Calculated properties

Task: estimate the HSE06 on r2SCAN geometries result for an O atom (bonded to 1 In, 1 Ga and 2 Zn; 3.04 Å from the defect) at interstitial H (charge -1; as a hydroxyl; nearest metals Ga at 2.3 Å, Ga at 2.5 Å, Zn at 2.8 Å, In at 2.9 Å and In at 3.0 Å) in InGaZnO4 with an amorphous structure (remark: such values missed their lab check; a learned potential made the glass; it may ionize in a larger cell; metals trap two of the electrons, and in HSE06 such forms are almost never as stable as charge +1; includes a lasting rearrangement of the glass).
Answer: nuclear quadrupole coupling constant C_Q of ¹⁷O 4.10 MHz

Task: estimate the LAK on r2SCAN geometries result for an O atom (bonded to 2 In and 1 Ga; to 2 In and 2 Ga without the defect; 3.89 Å from the defect) at interstitial H (charge +1; as a hydroxyl; nearest metals Zn at 2.4 Å, In at 2.6 Å, In at 2.7 Å, Zn at 2.8 Å and Ga at 2.9 Å) in non-crystalline In–Ga–Zn oxide with [In]:[Ga]:[Zn] = 2:2:1 (remark: such values missed their lab check; a learned potential made the glass).
Answer: nuclear quadrupole coupling constant C_Q of ¹⁷O 3.44 MHz